DFT results

[ωB97M-V/C-PCM//B3LYP-D4] wet-etch step in which H3PO4 in water breaks the Si-N bond of the SiCN cluster model Si(OH)3-NHSi(CH3)3, 3 additional explicit water molecules, 1 M etchant, associative mechanism (remark: this method missed its lab check; the change with temperature is unreliable; ωB97M-V's Si-N barriers are far below those from measured etch rates): log10 of the Eyring rate per bond in s⁻¹ (80 °C, 1 mol/L of etchant) = 8.4, log10 of the Eyring rate per bond in s⁻¹ (160 °C, 1 mol/L of etchant) = 7.1
[r2SCAN+rVV10] Y/Al co-doped CaTiO3 perovskite (6 Y replacing Ca and 6 Al replacing Ti per 8 f.u.), single SQS, zero stress, space group Pm, pseudocubic axes a ≤ b ≤ c (remark: not checked against measurements; the perovskite cell's tilts and polarity may come from its cation order): mean bond angle at the anions that join octahedra = 152.9 degrees, largest deviation of a cell angle from 90° = 1.3 degrees
[B2GP-PLYP-D3(BJ)//ωB97X-D3(BJ)] gaseous Ni(allyl)2, name: bis(allyl)nickel (remark: not checked against measurements): adiabatic electron affinity = -0.43 eV, anion vertical detachment energy = 0.95 eV
[B2GP-PLYP-D3(BJ)//ωB97X-D3(BJ)] gas-phase dissociation IrCp(C2H4)(CO) → IrCp(C2H4) + CO (remark: not checked against measurements): bond dissociation energy at 0 K = 2.85 eV